Computed values

With DFT (r2SCAN), we obtain for Sn4S3Te (space group Amm2, no. 38) a calculated VBM–CBM gap of 0.00 eV.

With DFT-PBEsol, we obtain for Ag5Si (space group Amm2, no. 38) a volume of 16.3 Å³/atom.

Calculations on Y3NiZn2Al3 (space group P-62m) (+2% uniaxial strain along [0001]) with LAK yield an electronic DOS in a window of about ±0.2 eV centered on the Fermi energy of 0.615 states/eV per atom.

With HISS, we obtain for WC-type VC a net magnetic moment μ of 0.47 Bohr magnetons per atom.

With hybrid DFT (HSE06), we obtain for NaAgIn2Se4 (space group Aem2) (remark: doubtful: it includes the strain energy of another functional's geometry) an energy relative to the ordered I-4 structure of 45.96 meV/atom.

With DFT (r2SCAN), we obtain for Ta8Ni3Pt (space group P422, no. 89) an electronic DOS in a window of about ±0.4 eV centered on the Fermi energy of 0.801 states/eV per atom.

Calculations on K3BrI2 (space group Imm2) with DFT-PBEsol yield an electron effective mass m* of 0.46 m_0.

With HISS, we obtain for C5H5NS3 (space group P-1, no. 2) an electron effective mass m* of 1.02 m_0.

With PET-MAD-S 1.6 (machine-learned potential), we obtain for Ba2Li2STeF2 (space group P4mm) (remark: without LO-TO splitting) a top zone-centre optical mode of 394 cm^-1.

Calculations on NiAg4 (space group I4/mmm) with PET-OMat-S (machine-learned potential) yield a frequency of the lowest Γ-point optical mode (negative values denote imaginary frequencies) of 70.14 cm^-1.

With DFT (r2SCAN), we obtain for Al4PAsSb2 (space group Amm2, no. 38) (at 1 GPa) a calculated VBM–CBM gap of 0.98 eV.

With MACE-MPA-0 (machine-learned potential), we obtain for BiSbSi2O7 (space group C2, no. 5) a volume of 14.0 Å³/atom.

Calculations on PbGeSeO6 (space group P312, no. 149) (+0.75% uniaxial strain along [0001]) with hybrid DFT (HSE06) yield a calculated E_g (direct) of 3.834 eV, a strain energy E_s of 0.210 meV/atom and a stress along the uniaxial loading direction (positive for tension) of 1.007 GPa.

Calculations on CoPtAs (space group F-43m, no. 216) with DFT (r2SCAN) yield a volume of 15.3 Å³/atom.

With WC+SOC, we obtain for Zr4NiGe (space group P4/mcc) (at 6 GPa) a calculated VBM–CBM gap of 0.00 eV.

Calculations on PAt3 (space group R-3, no. 148) with r²SCAN+D3(BJ) yield a formation enthalpy of -0.22 eV atom⁻¹.